compound & case & functional & remark & C_Q(¹⁷O) [MHz] \\
\hline
amorphous InGaZnO$_{4}$ (a-InGaZnO$_{4}$) & O atom (bonded to 1 In, 1 Ga and 2 Zn; 3.23 Å from the defect) at an O vacancy (charge 0; the missing O was bonded to 1 In and 2 Zn; nearest metals Zn at 1.9 Å, In at 1.9 Å, Zn at 2.3 Å, Ga at 2.8 Å and Ga at 3.0 Å) & HSE06 on r2SCAN geometries & such values missed their lab check; a learned potential made the glass & 3.94 \\